We ran r2SCAN on HSE06 geometries on the Cu<sub>Si</sub> defect in 4H-silicon carbide (space group No. 186) (4H polytype, charge -1, spin 1, on the hexagonal site of Si, about C3v symmetry, nucleus: C with 3 Si at 1.84 to 1.85 Å and 1 Cu at 2.02 Å, 2.02 Å from the atom with the most spin, mean of 3 alike) (remark: not fully relaxed; in a test radical the isotropic part was over 25% off the all-electron value) and found that its carbon-13 contact hyperfine coupling is 35.2 MHz and its b(¹³C) (where A∥ = a + 2b) is 14.1 MHz.
We ran PBEsol on HSE06 geometries on the V<sub>C</sub>–V<sub>C</sub> center in carbon (space group No. 227) (charge +1, spin 1/2, about Cs symmetry, nucleus: C with 4 C at 1.54 to 1.56 Å, 2.43 Å from the atom with the most spin, mean of 2 alike, the higher in isotropic coupling's size of 2 such) (remark: may be spin-contaminated) and found that its carbon-13 contact hyperfine coupling is 14.0 MHz, its b(¹³C) (where A∥ = a + 2b) is 2.13 MHz and its Voronoi spin population of the atom is 0.017 electrons.